Simulation summary

Calculations on Si in place of one N atom in the top plane of the N-terminated ε-TaN(10-11) surface (off-site relaxation of Si) with rev-vdW-DF2 (remark: metastable, as the impurity lies lower away from the site) yield a Si z-coordinate relative to the top atoms of the clean slab (positive towards vacuum) of 0.95 Å, a displacement Δr of Si from its nominal lattice site of 0.96 Å, a shortest Si–Ta distance of 2.48 Å, a QTAIM charge of Si of -0.68 e and a maximal displacement magnitude among host atoms of 0.11 Å.

Calculations on subsurface Si_i in Al3Ta(110) (Al termination) (Si areal density 1.4 nm⁻², energetically preferred site between 2.15 and 5 Å deep) with rev-vdW-DF2 (remark: metastable, as a structure with a displaced host atom lies over 1 eV lower) yield a Si z-coordinate relative to the top atoms of the clean slab (positive towards vacuum) of -3.88 Å, a shortest Si–Al distance of 2.31 Å, a shortest Si–Ta distance of 2.73 Å and a QTAIM charge of Si of -2.71 e.

With rev-vdW-DF2, we obtain for Si in place of one Ru atom 2.3 Å below the Ru(10-11) surface a Si z-coordinate relative to the top atoms of the clean slab (positive towards vacuum) of -2.28 Å, a displacement Δr of Si from its nominal lattice site of 0.02 Å, a shortest Si–Ru distance of 2.53 Å, a QTAIM charge of Si of 0.53 e and a maximal displacement magnitude among host atoms of 0.04 Å.

With rev-vdW-DF2, we obtain for Si_Al in Al3Sc(111) (Al/Sc-terminated, site depth 2.5 Å) a Si z-coordinate relative to the top atoms of the clean slab (positive towards vacuum) of -2.56 Å, a displacement Δr of Si from its nominal lattice site of 0.05 Å, a shortest Si–Sc distance of 2.74 Å, a shortest Si–Al distance of 2.85 Å, a QTAIM charge of Si of -1.37 e and a maximal displacement magnitude among host atoms of 0.15 Å.